BEEF-vdW on rev-vdW-DF2 geometries run on pristine Ag(111), ordered monolayer of the thiol C12H26S (R-SH → RS* + ½ H2, R = dodecyl), packing density 4.63 molecules/nm², 1 per supercell (remark: not checked against measurements; without the metal adatoms that real thiolates bind) finished: reaction energy per molecule (from the uncoated surface and the gas, negative if favourable) = -1.07 eV
r2SCAN run on indium monophosphide [F4̄3m], coherent twin boundary on (111), rotational twin, out-of-plane strain of −3%, with the work done against the resulting stress, held constant, included (remark: not checked against measurements) finished: fault energy = 13.5 mJ/m²